First-principles data

fluorite calcium difluoride, H at an interstitial site, charge +1, atom: Ca with 8 F at 2.21 to 2.54 Å and 1 H at 2.26 Å, 2.3 Å from the defect; r²SCAN; net Bader charge on Ca in the ground state 1.67 e; Δq_Bader(Ca) relative to the pristine bulk -0.02 e
one Ca atom on free-standing graphene with a six-atom hole (one ring) whose 6 rim atoms are replaced by O, where it lands; r²SCAN+rVV10; Bader charge on the Ca atom 1.14 e; minimum Ca–O distance 2.79 Å